| formula | case | functional | result |
|---|---|---|---|
| gaseous In(NH2)3 | - | PBE0-D3(BJ) | In-N distance (centre to ligand) 2.026 Å; intrinsic atomic orbital charge on the central In 1.15 e; Bader charge on the central In 1.61 e |
| TiN(111) with a full monolayer of O at the next-layer N lattice sites and 1/3 ML H bonded to O | butylphosphonic acid adsorbed, A = 0.93 nm² per cell | r2SCAN+rVV10 | shortest distance from the molecule's O to the surface's H 1.42 Å; shortest distance from the molecule's H to the surface's O 1.58 Å; elongation of the molecule's most stretched O-H bond on adsorption 5 %; net Bader charge of the adsorbed molecule -0.02 e |